- pyrochlore calcium pyroantimonate: DD-r2SCANH calculated widest gap in the density of states around E_F 2.635 eV, calculated HOMO-LUMO energy gap ΔE_HL 2.635 eV [measured: Ca2Sb2O7 (Imma): band gap = 4.02 eV]
- tausonite (strontium titanium trioxide), iridium dopant on a strontium site (IrSr), 1/8 substitution: PBEsol (remark: doubtful: the cell's symmetry or starting geometry may have kept it from a lower structure) net spin magnetisation per cell 3 μB, highest spin moment of any atom 2.316 μB
- BiSbSe₃ [Pmn2₁]: r2SCAN+D3(BJ) a-axis lattice constant 4.048 Å, lattice parameter b 12.05 Å, unit-cell parameter c 11.53 Å
- In2Ga5P2As5 [P1], Cd substituting for In (next to 4 As), 1 in 4: PBEsol (remark: doubtful) energy of substitution 0.64 eV
- NpS [Fm-3m], neutral S interstitial, 32-atom cell, S-rich: MACE-MPA-0 (machine-learned potential) defect formation enthalpy ΔH_f 1.79 eV
- Ga₈Pt₆Si [R3̄], neutral gallium vacancy defect (VGa) (11-fold site), 30-atom cell, μ_i = μ_i(pure element): r2SCAN defect formation enthalpy ΔH_f 0.86 eV
- Sc3Ni3Li2ZnAl3 [Imm2]: r2SCAN density ρ 4.491 g/cc, avg. NN distance r_NN 2.641 Å, a-axis lattice constant 4.325 Å, lattice parameter b 13.04 Å, unit-cell parameter c 6.179 Å, average distance d_avg from Zn to the 8 nearest atoms 2.678 Å
- rubidium hexafluororuthenate(V) [R3̄m], (112̄0) slab, t_film = 11.7 Å: PBEsol calculated energy gap 0.98 eV
- Hg₆BeTe₇ [R3], neutral copper interstitial (Cuᵢ), 28-atom cell, μ_i = μ_i(pure element): PBEsol (remark: doubtful) defect formation enthalpy ΔH_f 1.06 eV
- Mn4Co5Ga [P4/mmm], Fe substituting for Co (next to 6 Co and 8 Mn), 1 in 20: r2SCAN (remark: doubtful) a-axis lattice constant 2.854 Å, unit-cell parameter c 14.23 Å, average distance from the dopant site to its 14 nearest neighbors 2.640 Å, relative change in mean atomic volume 0.443 %
- WP4 [C2/c], Te substituting for P (next to 2 P and 2 W), 1 in 24: r2SCAN N(E) within ~0.4 eV of E_F 0.193 states/eV per atom
- Pt₃Co₄ (100) [I4/mmm], t_film = 6.6 Å: PBEsol N(E) within ~0.2 eV of E_F 1.172 states/eV per atom, spin polarization near the Fermi level -58.64 %, highest spin moment of any atom 1.996 μB
- RuTiBa₂O₆ [Cmmm]: vdW-DF-C09 N(E) within ~0.4 eV of E_F 0.410 states/eV per atom, spin polarization near the Fermi level -1.83 %, highest spin moment of any atom 0.268 μB
- Mo₃Nb₂N₅ [P6̄m2], neutral molybdenum vacancy defect (VMo) (site 1 of 2), 40-atom cell, μ_i = μ_i(pure element): r2SCAN+SOC (remark: doubtful: it includes the strain energy of another functional's geometry) defect formation enthalpy ΔH_f -0.18 eV
- NiIrSi₄ [R3̄m]: SevenNet-l3i5 (machine-learned potential) (remark: without LO-TO splitting) highest phonon wavenumber at q = 0 (without LO–TO splitting) 295 cm-1
- VTi₂Se₆ [C2/m]: vdW-DF2 cell volume per atom 24.8 Å³/atom
- Al₃V₂ [C2/m], neutral aluminum vacancy defect (Va_Al) (12-fold site), supercell size: 30 atoms, chemical potential limit: V-rich: PET-OMAD-S (machine-learned potential) defect formation enthalpy ΔH_f 1.96 eV
- plumbous oxide [P6₃mc]: vdW-DF-cx (remark: doubtful: it includes the strain energy of another functional's geometry) enthalpy of formation -1.07 eV atom⁻¹ [measured: PbO (litharge, P4/nmm): formation enthalpy = -219 kJ/mol (298 K)]
- Ti₂TaHfSe₈ [Cm], neutral selenium vacancy defect (VSe) (site 4 of 8), 36-atom cell, μ_i = μ_i(pure element): rVV10 defect formation enthalpy ΔH_f 2.22 eV
- Sc3Pt2Ag3 [P31m]: r2SCAN+SOC N(E) within ~0.4 eV of E_F 0.558 states/eV per atom
- CrCuBaTe₃ [P2₁/m]: PBEsol (remark: doubtful: the moment doesn't fit the electron count, so bands are partly filled on this k-mesh) highest spin moment of any atom 3.052 μB
- Al₂AgTi (110) [P4mm], t_film = 6.3 Å: PBEsol surface energy σ 1.39 J/m^2
- SnMgC₂O₆ [R3̄], neutral oxygen vacancy defect (VO), 40-atom cell, μ_i = μ_i(pure element): PBEsol defect formation enthalpy ΔH_f 4.72 eV
- SrBeAsH [P3m1], (11-20) surface, 9.9 Å film: PBEsol+D3(BJ) (remark: doubtful: it includes the strain energy of another functional's geometry) surface energy σ 1.31 J/m^2